With r2SCAN meta-GGA, we obtain for Ca3Ir2 [R-3] a formation energy of -0.2 eV atom⁻¹.
With r2SCAN meta-GGA, we obtain for Cu4Si [I4/m] a net spin moment of 0.0 Bohr magnetons per atom.
With r2SCAN meta-GGA, we obtain for Hf4Ta2TlPbB8 [Pmm2] a mean surface energy of the equilibrium morphology of 0.74 J/m^2, an area fraction of the dominant facet family in the Wulff shape of 78 %, a degree of flatness of the equilibrium particle shape of 6.66, an elongation of the Wulff shape of 1.11, a particle sphericity from the Wulff construction of 0.53 and an E_f of a 5 nm nanoparticle of -0.612 eV atom⁻¹.
Calculations on B1 lanthanum phosphide with HSE06 hybrid DFT yield a computed smallest direct gap of 0.50 eV, a computed band gap in the presence of spin-orbit coupling of 0.07 eV, a density of 5.09 g cm⁻³ and an energy relative to competing phases of -221 meV per atom. In experiments on LaP (Fm-3m), the density is 5.18 g/cm³ (cubic).